First-principles data

HSE06 hybrid DFT predicts that a nanosheet of Mo3Se5S (-0.75% in-plane biaxial strain) has a calculated E_g^dir of 2.054 eV.
HSE06@PBE predicts that HfZr3O8 in P-4m2 has a calculated E_g^dir of 6.186 eV.